First-principles data

compound; symmetry; case; theory; result
SrBiO2I; Cmcm; -0.5% uniaxial strain along [100]; DFT (PBEsol); "longest Sr–X distance (X = first-shell neighbor) 2.463 Å; mean strain normal to the load axis 0.139 %"
orthorhombic strontium magnesium tetrafluoride (SrMgF4); Cmc21, No. 36; -; DFT (PBE); longest Sr–X distance (X = first-shell neighbor) 2.982 Å